Simulation summary

r2SCAN gives a Zn atom (bonded to 4 O; 3.24 Å from the defect) at an O vacancy holding one H (charge -1; as H on metal; the missing O was bonded to 3 In and 1 Ga; nearest metals Zn at 1.4 Å, In at 1.8 Å, In at 2.3 Å, Ga at 3.0 Å and Ga at 3.5 Å) in low-density amorphous InGaZnO$_4$ (5.53 g/cm³) (remark: such values missed their lab check; a learned potential made the glass; metals trap two of the electrons, and in HSE06 such forms are almost never as stable as charge +1; includes a lasting rearrangement of the glass) a quadrupole coupling C_Q of ⁶⁷Zn of -22.0 MHz and a field-gradient asymmetry η of 0.27.